compound, space group, method, remark, ΔHf [eV/atom]
In3Ga2As2Sb3, C2, optB88-vdW, doubtful: it includes the strain energy of another functional's geometry, -0.2
Mo4IrRhCo2, P4/mmm, GGA-PBEsol, -, -0.1